crystal  space group  case  theory  result
CaPdNiP2  -  (100)-cut slab, approx. thickness 8 Å, Sr instead of the outermost Ca  DFT-PBEsol  density of states within about 0.2 eV of the Fermi level 0.416 states/eV per atom
Ag2AsS3  Imm2  (010) surface, 17.1 Å film  hybrid DFT (HSE06)  density of states within about 0.2 eV of the Fermi level 0.107 states/eV per atom
(001) TaIrSi surface  Pnma, No. 62  t_film = 3.6 Å  HSE12s  density of states within about 0.2 eV of the Fermi level 0.793 states/eV per atom
IrNi5  C2/m, No. 12  -  hybrid DFT (HSE06)  density of states within about 0.2 eV of the Fermi level 0.373 states/eV per atom; spin polarisation near the Fermi level -42.71 %; largest spin moment on one atom 1.042 μB